NiCuAl2 (P4/mmm)
functional: r2SCAN
magnetic moment per atom: 0.00 μB/atom

trigonal Cs3PdC2 (P-31m, #162)
functional: r2SCAN
enthalpy of formation: 0.01 eV/atom

rhombohedral strontium azide (R-3m, #166)
functional: r2SCAN
calculated density: 2.52 g/cm3
energy relative to the most stable decomposition products: 144 meV atom⁻¹
cohesive energy (E_coh): 4.51 eV/atom
experiment: Sr(N3)2 (Fddd): density 2.73 g/cm³

Ca2TaO4 (Pbca)
functional: r²SCAN+rVV10
calculated density: 5.84 g/cm3
energy relative to the most stable decomposition products: 161 meV atom⁻¹
cohesive energy (E_coh): 6.58 eV/atom
Fermi-level density of states: 0.26 per eV per atom

BaBrCl (Amm2), temperature: 300
functional: Boltzmann equation in PET-MAD, on a structure that the potential relaxed and DFT didn't
orientationally averaged κph at T = 300 K from the BTE with MLIP force constants: 0.53 W/m-K
lattice contribution to the thermal conductivity at 300 K, maximum over all directions (Boltzmann transport, machine-learnt potential): 0.55 W/m-K
lattice thermal conductivity along the least conductive direction at 300 K (BTE, machine-learned potential): 0.51 W/m-K
κL,max/κL,min at 300 K (MLIP, BTE): 1.09
MLIP-BTE average κ_lat at 300 K with no isotope scattering: 0.53 W/m-K
average phonon broadening relative to mode frequency at 300 K from the BTE with a machine-learning force field: 6.3 %

LiAgTe (P63mc)
functional: PBE
magnetic moment per atom: 0.00 μB/atom

Na2TlTaSe4 (Fmm2)
functional: HSE06
calculated bandgap energy: 2.60 eV

Ba2IrNbO6 (Fm-3m), gap: HSE06, wavelength: 589, thickness: 500
functional: r²SCAN+rVV10 with independent particles and HSE06's gap, at 589 nm
index of refraction at λ = 589 nm (if hν is below the direct bandgap): 2.56
Δn at 589 nm (for hν < direct Eg): 0.000

cubic NaLi3TiSe4 (P-43m, #215)
functional: r²SCAN+rVV10
enthalpy of formation: -1.34 eV/atom

orthorhombic Na2AuBi (Cmcm, #63)
functional: r2SCAN
calculated density: 7.01 g/cm3
energy relative to the most stable decomposition products: -34 meV atom⁻¹
cohesive energy (E_coh): 2.42 eV/atom

orthorhombic Bi2SnO5 (Cmc21, #36)
functional: r2SCAN
atomic volume: 15.9 Å3/atom

rhombohedral KNbO3 (R3m)
functional: HSE06
calculated lowest direct bandgap: 4.63 eV

tetragonal thorium nitride iodide (P4/nmm, #129)
functional: r²SCAN+D4
conduction-band effective mass: 0.85 mₑ

PtBrF (P3m1)
functional: r²SCAN+rVV10
enthalpy of formation: -0.72 eV/atom

CaNi2Si (P63/mmc)
functional: r2SCAN
minimum over directions of the r2SCAN phonon-limited resistivity ρ at 300 K: 8.48 μΩ-cm

monoclinic NdTiNbO6 (P21/c, #14)
functional: r²SCAN, harmonic
frequency of the lowest-lying optic mode at the Brillouin-zone centre (r²SCAN, imaginary taken as negative): 46 cm⁻¹
highest q = 0 phonon frequency from the analytic part of the r2SCAN dynamical matrix: 859 cm⁻¹
lowest phonon frequency at cell-doubling wave vectors from r2SCAN (negative values denote imaginary modes): 42 cm⁻¹
frequency of the most unstable phonon mode from r2SCAN (negative, or 0 if all modes are stable): 0 cm⁻¹
phonon cutoff frequency from r2SCAN: 859 cm⁻¹
centre of gravity of the r²SCAN vibrational density of states: 364 cm⁻¹

monoclinic hafnium tritelluride (P21/m, #11)
functional: r²SCAN+rVV10
spectral width of the hyperbolic region: 0.38 eV
chroma C*: 8
CIE L*: 68
color coordinate a*: 1
b*: 7
lowest of the three principal plasma energies: 0.80 eV

tetragonal ZrCu2Si2 (I4/mmm, #139)
functional: r2SCAN
enthalpy of formation: -0.50 eV/atom

tetragonal SrAg2As2 (I4/mmm, #139)
functional: r2SCAN
calculated density: 6.77 g/cm3
energy relative to the most stable decomposition products: 41 meV atom⁻¹
cohesive energy (E_coh): 3.18 eV/atom
Fermi-level density of states: 0.36 per eV per atom

orthorhombic SmBiV2O8 (Pmma, #51), spin polarisation off
functional: r2SCAN
calculated density: 5.75 g/cm3

hexagonal Ca3Mg3Pd2Pt (P-62m, #189)
functional: phonons alone in r²SCAN, at 300 K
electronic mean free path ℓ at T = 300 K calculated with r²SCAN: 19.1 nm

rutile TiO2 (P42/mnm)
functional: r²SCAN with independent particles and G0W0's gap, where absorption reaches 1 per μm
photon energy at which the absorption coefficient reaches 1 μm⁻¹: 3.88 eV

LiMgCdSn (F-43m)
functional: PBEsol
calculated density: 5.34 g/cm3
Fermi-level density of states: 0.25 per eV per atom

3R-LaCuO2, temperature: 300
functional: Boltzmann equation in PET-MAD, on a structure that the potential relaxed and DFT didn't
orientationally averaged κph at T = 300 K from the BTE with MLIP force constants: 14.56 W/m-K
lattice contribution to the thermal conductivity at 300 K, maximum over all directions (Boltzmann transport, machine-learnt potential): 16.09 W/m-K
lattice thermal conductivity along the least conductive direction at 300 K (BTE, machine-learned potential): 13.79 W/m-K
κL,max/κL,min at 300 K (MLIP, BTE): 1.17
MLIP-BTE average κ_lat at 300 K with no isotope scattering: 14.61 W/m-K
average phonon broadening relative to mode frequency at 300 K from the BTE with a machine-learning force field: 2.6 %

tetragonal Sc4Zr4Pt7Cu (P4/mmm, #123)
functional: PBEsol
calculated density: 11.56 g/cm3
Fermi-level density of states: 0.73 per eV per atom

Ba4O3(O2) (I4mm)
functional: r²SCAN, of the electrons alone, at long wavelengths
RI: 1.950
birefringence: 0.053

hexagonal Mo3SiP2 (P-62m, #189)
functional: r2SCAN
calculated density: 7.17 g/cm3
energy relative to the most stable decomposition products: 42 meV atom⁻¹
cohesive energy (E_coh): 5.30 eV/atom
Fermi-level density of states: 0.48 per eV per atom

rhombohedral BaPb2Sb2 (R-3m, #166)
functional: r²SCAN+rVV10
calculated density: 7.27 g/cm3
energy relative to the most stable decomposition products: -55 meV atom⁻¹
cohesive energy (E_coh): 3.40 eV/atom
Fermi-level density of states: 0.01 per eV per atom

BaI2 (Pmn21)
functional: DD-RSH-CAM with spin-orbit coupling
calculated smallest vertical gap relative to the band gap Eg, both from DD-RSH-CAM: 0.00 eV

rhombohedral LiCaCl3 (R3c, #161)
functional: r²SCAN+rVV10
enthalpy of formation: -2.52 eV/atom

AlTeBr3Cl4 (P3)
functional: r²SCAN+D4
⁷⁹Br NQR frequency: 255.3 MHz

rock-salt CaTe (Fm-3m)
functional: a calculation of effective masses (r²SCAN on HSE06's structure, without spin-orbit coupling)
smallest principal effective mass of holes: 0.61 mₑ
largest principal effective mass of holes: 0.61 mₑ
density of states effective mass of holes mdh: 1.16 mₑ
vertical energy spacing from the valence band edge to the next band below: 0.00 eV
smallest energy separation to the next band among states near the valence band maximum: 0.00 eV